First-principles data

Within r²SCAN, cubic Cu3ZnTe4 (P-43m, cubic) is found to have a real part of the relative permittivity at 633 nm of -1.9 and an imaginary relative permittivity (2nk) at 633 nm of 1.4.

NiP2Se6 (C2) was studied in r2SCAN+rVV10, where its Ni 3d orbital occupancy per atom equals 8.6, its normalized first moment of the occupied Ni 3d projected density of states about the VBM equals -2.66 eV, its P 3p orbital occupancy per atom equals 3.1, its Se 4p orbital occupancy per atom equals 4.3 and its normalized first moment of the occupied Se 4p projected density of states about the VBM equals -2.75 eV.

Within r2SCAN+rVV10, tetragonal La3RhTe2 (I4/mmm, tetragonal) is found to have a V/N of 31.8 Å^3/atom.

orthorhombic WMoNi4 (Pmmm, orthorhombic) was studied in r²SCAN, where its mean Bader effective charge QB of W equals 0.64 e, its mean Bader effective charge QB of Mo equals 0.61 e and its mean Bader effective charge QB of Ni equals -0.31 e.

C15H10ClFO2S (P-1) was studied in r2SCAN+rVV10, where its zz component of the S electric-field-gradient tensor in its principal axis system equals -19.5 ×10²¹ V/m², its electric field gradient asymmetry η at the sulfur nucleus equals 0.20, its magnitude of CQ(S) equals 32.7 MHz, its highest pure quadrupole resonance frequency of sulfur equals 16.5 MHz, its zz component of the Cl electric-field-gradient tensor in its principal axis system equals 34.6 ×10²¹ V/m² and its electric field gradient asymmetry η at the chlorine nucleus equals 0.15.

Within r²SCAN, monoclinic Ba3Si4P6 (P2_1/m, monoclinic) is found to have a C44 of 25.9 GPa, a C55 of 51.1 GPa, a C66 of 26.8 GPa, a C15 of -1.2 GPa, a C25 of 0.2 GPa and a C35 of -0.3 GPa.

monoclinic Ba2Ag3In (Cm, monoclinic) was studied in r²SCAN, where its N(EF) equals 0.48 per eV per atom.

Within r²SCAN, the Mössbauer signal from 99Ru nuclei in monoclinic PrRuSi2 (P2_1/m, monoclinic) is found to have a Ru isomer shift relative to Ru metal of -0.27 mm/s, a signed quadrupole coupling constant (QCC) of Ru of -0.24 mm/s, a zz component of the Ru electric-field-gradient tensor in its principal axis system of -3.16 ×10²¹ V/m² and an electric field gradient asymmetry η at the ruthenium nucleus of 0.18.

triclinic C18H18Br2N2O2 (P-1, triclinic) was studied in r2SCAN+rVV10, where its average electron effective mass equals 3.00 m₀.

Within r²SCAN, Nb2CP (P63/mmc) is found to have a plasma energy ħω_p of 5.18 eV, a vF,rms of 6.42 ×10⁵ m/s, a ρλ of 12.4 ×10⁻¹⁶ Ω m², a minimum unscreened plasma frequency of 4.96 eV, an ωp,max of 5.61 eV and a ρλ along the most favorable axis of 11.4 ×10⁻¹⁶ Ω m².

Within r²SCAN, tetragonal Sr2MgIr4Ge3 (P-4m2, tetragonal) is found to have a V/N of 19.0 Å^3/atom.

orthorhombic YCr3Fe9 (Imm2, orthorhombic) was studied in r²SCAN, where its net magnetization equals 1.45 μB/atom.

Within r²SCAN, hexagonal Sc3IrCu2Al3 (P-62m, hexagonal) is found to have a N(EF) of 0.77 per eV per atom.

Within r²SCAN, Bi4V2O11 (P21) is found to have a V/N of 16.9 Å^3/atom.

orthorhombic NaCuTiSeS2 (Cmcm, orthorhombic) was studied in r²SCAN, where its absorptive part of the interband relative permittivity at 0.5 eV equals 5.1, its absorptive part of the interband relative permittivity at 0.75 eV equals 5.6, its absorptive part of the interband relative permittivity at 1 eV equals 6.1, its absorptive part of the interband relative permittivity at 1.25 eV equals 9.9, its absorptive part of the interband relative permittivity at 1.5 eV equals 12 and its absorptive part of the interband relative permittivity at 2 eV equals 13.

Within r²SCAN, Y2PtAu (Amm2) (remark: metallic, and in good metals electrons carry most of the heat) is found to have a carrier thermal conductivity at 300 K according to the Wiedemann–Franz law of 37 W/(m·K), a ratio of bulk to shear moduli (K/G) of 3.34, a compressional wave velocity of 3.69 km/s, a speed of sound (transverse waves) of 1.71 km/s, a Debye velocity of 1.92 km/s, a TD of 201 K and a κ_min of 0.49 W/(m·K).